{"formula": "NbO2", "sg": "P-1", "case": "at 300 K", "xc": "r2SCAN meta-GGA", "remark": "metallic, and in good metals electrons carry most of the heat; the lattice part leaves out scattering by electrons, so may be too high", "lattice thermal conductivity within one 100 nm grain (a) [W/(m K)]": 5.1, "lattice thermal conductivity within one 100 nm grain (b) [W/(m K)]": 5.5, "lattice thermal conductivity within one 100 nm grain (c) [W/(m K)]": 5.8}